Simulation summary

Task: estimate the transition-state theory on r²SCAN+rVV10 result for the reaction Ru(PhEt)(Et-chd) → Ru(PhEt)* + Et-chd (Ru(PhEt)(Et-chd) = (1-ethyl-1,4-cyclohexadiene)(ethylbenzene)ruthenium) on amorphous Si<sub>3</sub>N<sub>4</sub> film surface with NH<sub>2</sub> and NH site densities of 4.3 and 4.3 nm⁻², respectively (1.16 nm² cell, gas at 10 Pa) (remark: this method missed its lab check on sticking probabilities; a lower path may exist; an approximate top, which may be no true saddle; crowded by its periodic images; its edge-sharing tetrahedra may be unusually reactive; one patch of a glass that a learned potential made; the slab has a lower form).
Answer: log10 of net reaction events per site per second at 150 °C, disregarding competing reactions -13.9, log10 of net reaction events per site per second at 250 °C, disregarding competing reactions -10.6, log10 of net reaction events per site per second at 350 °C, disregarding competing reactions -8.7 and log10 of net reaction events per site per second at 450 °C, disregarding competing reactions -7.3

Task: estimate the PBEsol + Boltzmann transport with a constant mean free path result for Ta<sub>5</sub>Ga<sub>3</sub> [No. 140] (r2SCAN structure) (remark: not checked against measurements).
Answer: transverse Lorentz-force magnetoresistance Δρ/ρ (mean over three axes, B × MFP = 100 T nm) 3.8 %, transverse Lorentz-force magnetoresistance Δρ/ρ (mean over three axes, B × MFP = 1000 T nm) 66 %, orbital LMR at B × MFP = 100 T nm (mean of three axes) 1.8 % and orbital LMR at B × MFP = 1000 T nm (mean of three axes) 26 %

Q: What does PBE0-D3(BJ) give for gaseous [Y(tBu)3]2?
A: The permanent electric dipole moment is 0.94 D, the HOMO eigenvalue is -5.32 eV, the theoretical H-L gap is 4.89 eV, the zero-point energy (ZPE) is 1886.5 kJ/mol, the S°(298 K) is 957 J/(mol K) and the strongest IR band position (harmonic) is 2951 cm⁻¹.

Q: What does ωB97M-V//ωB97X-D3(BJ) give for the gas-phase dissociation IrHCl⁻ → IrCl⁻ + H (remark: not checked against measurements; a ground state's spin is unsure)?
A: The dissociation energy at 0 K is 3.80 eV.

Q: What does DFT (PBEsol) give for a single Pt adatom on a 2-ML pseudomorphic Ru film on Pt(111) (remark: the same calculation in r2SCAN+rVV10 missed its lab check on metal adatoms; the added element's arrangement is assumed)?
A: The E<sub>ad</sub>, free-atom reference (negative for exothermic adsorption) is -5.965 eV.

Task: estimate the harmonic transition-state theory on RPBE//rev-vdW-DF2 result for the BH<sub>2</sub>N(CH<sub>3</sub>)<sub>2</sub>* fragmentation step giving N(CH<sub>3</sub>)<sub>2</sub>* + BH<sub>2</sub>* on an Mo(111) slab.
Answer: log10 of the forward rate constant in s⁻¹ at 200 °C 9.3, log10 of the forward rate constant in s⁻¹ at 300 °C 10.0, log10 of the forward rate constant in s⁻¹ at 400 °C 10.6, 300 °C reverse rate constant per site at unit coverages, log10(k/s⁻¹) 6.3 and log10 of the reaction probability per incident gas molecule at 300 °C -0.8

Q: What does rev-vdW-DF2//r²SCAN+rVV10 give for the etch step (*O)2SiF(OH) + HF(g) + HF(g) → (*O)SiF2(OH) + *OH + HF(g) (HF breaking the Si-O back bond, with a second HF as the proton's relay) on amorphous SiO<sub>2</sub> (4.1 OH/nm²) (at a site where one Si atom starts bonded to F at 1.59, O at 1.59, O at 1.61, O at 1.63 Å, 1.45 nm² cell) (remark: not checked against measurements; a better way to the gas may need less; one patch of a glass that a learned potential made; one site of one small amorphous model; the reference surface relaxed to a lower form; the surface is metastable, as it has a lower form)?
A: The E<sub>des</sub> of the gaseous product is 0.66 eV.

Q: What does rev-vdW-DF2 give for CHCHCHCCCHO* on Ir(211) (remark: this method missed its lab check)?
A: The reaction energy to form it from the gases CH<sub>4</sub>, H<sub>2</sub>O and H<sub>2</sub> is 5.67 eV.

Q: What does HISS give for an undercoordinated Si atom (two bonds to O, one to Si, one dangling) near the boundary between SiO<sub>2</sub> and the (110) surface of Si<sub>0.75</sub>Ge<sub>0.25</sub> strained to a Si substrate (1.4 Å into the amorphous SiO2 from interface 1, total charge 0, reaction: Si• + H2O → Si-OH + H) (remark: one path at one site in one model; the released atom ends up bonded, not free; an end point may not be fully relaxed; not checked against measurements)?
A: The ΔE<sub>FS</sub> vs. DB⁰ + H<sub>2</sub>O(g) is -0.74 eV.

Q: What does a collision-limit estimate on r²SCAN-D4//PBE0-D3(BJ) give for the gas-phase reaction Mg(nacnac)2 → Mg(nacnac) + nacnac (nacnac: N,N'-dimethyl-2,4-pentanediiminato) (remark: not checked against measurements)?
A: The log10(k∞,max/s⁻¹) at 200 °C is -27.8, the log10(k∞,max/s⁻¹) at 300 °C is -19.2 and the log10(k∞,max/s⁻¹) at 400 °C is -13.1.

Q: What does LDA on r²SCAN geometries give for slip by 1/2[110] on (001) in BP [F-43m] (between atomic planes 1.13 Å apart) (remark: not checked against measurements)?
A: The unstable stacking fault energy γ<sub>usf</sub> with relaxation only normal to the slip plane is 5967 mJ/m².

Q: What does LAK on r²SCAN geometries give for an O atom (bonded to 1 Ga and 2 Zn; 3.76 Å from the defect) at interstitial H (charge -1; as a hydroxyl; nearest metals Zn at 2.2 Å, Ga at 2.3 Å, Zn at 2.5 Å, Zn at 2.6 Å and Zn at 2.7 Å) in amorphous GaZnO_x (Ga/Zn = 1/5) (remark: such values missed their lab check; a learned potential made the glass; metals trap two of the electrons, and in HSE06 such forms are almost never as stable as charge +1; includes a lasting rearrangement of the glass)?
A: The ¹⁷O quadrupolar coupling constant C_Q is 2.25 MHz.

Task: estimate the rev-vdW-DF2 result for the dissociation of adsorbed SiH<sub>2</sub>Cl<sub>2</sub> into adsorbed SiH<sub>2</sub>Cl and Cl on Rh(211) (remark: it probably has a faster way to split; the saddle is mainly another motion than the bond's breaking; further bonds break past the saddle).
Answer: breaking Si-Cl bond distance at the TS 2.12 Å, absolute value of the transition-state imaginary frequency, frozen slab 73 cm⁻¹, q<sub>ads</sub>(TS), net Bader charge 0.02 e and ΔZPE‡ (forward) -0.02 eV

Task: estimate the LAK on r²SCAN geometries result for a Ga atom (bonded to 4 O at 1.83 to 1.87 Å) in a-InGaZnO<sub>4</sub> (cooling rate 270 K/ps) (defect-free, quenched sample 3) (remark: such values missed their lab check; a learned potential made the glass; the sign means little, as η is near 1).
Answer: C_Q(⁷¹Ga) -15.3 MHz

Q: What does LAK on r²SCAN geometries give for a Zn atom (bonded to 4 O; to 5 O without the defect; 2.61 Å from the defect) at interstitial H (charge +1; as a hydroxyl; nearest metals Ga at 2.4 Å, Ga at 2.6 Å, Zn at 2.6 Å, Zn at 2.6 Å and Zn at 2.6 Å) in amorphous GaZnO_x (Ga/Zn = 1/1) (remark: such values missed their lab check; a learned potential made the glass; includes a lasting rearrangement of the glass)?
A: The zinc-67 quadrupolar coupling C_Q is 33.0 MHz.

Q: What does LC-ωPBE-D3(BJ)/SMD//B3LYP-D4 give for the aqueous cleavage of the Ga-O bond of Ga(OH)2(H2O)-OZn(OH)(H2O)2 (a cluster model of an oxide of In, Ga, Zn or Sn, such as IGZO or ITO) by acid hydrolysis with H3O⁺ (3 further explicit waters, etchant at 1 mol/L, hydrolysis) (remark: this method missed its lab check; the change with temperature is unreliable; the metal has fewer neighbors than in many solids, so may react far more easily than its film; the metal may hold too few waters; ωB97M-V's barriers on metals are below measured ones; forms with a further bridge, which can be much lower, were left out)?
A: The per-bond log10 TST rate (rate in s⁻¹) for 1 M etchant at T = 80 °C is 3.2 and the per-bond log10 TST rate (rate in s⁻¹) for 1 M etchant at T = 160 °C is 4.8.